First-principles data

[DFT-HSE06] F-terminated Si dangling bond (Si2O≡Si-F) near the HfO₂/Si(001) interface, 0.6 Å from the bottom HfO₂/Si(001) interface (interface 2), on the Si side (remark: one site in one model; the site was built around H, so may be tight; a lower structure may be missing; not checked against measurements): BE w.r.t. interstitial F at 7.9 Å into Si (BE > 0 if bound, EF = E_VBM of Si) = 2.62 eV, energy gained on trapping F from an interstitial site 7.9 Å deep in the Si with EF at Si midgap = 3.50 eV, binding energy EB in the n-type limit (EF at the Si CBM, reference: F interstitial 7.9 Å into the Si, positive means bound) = 3.43 eV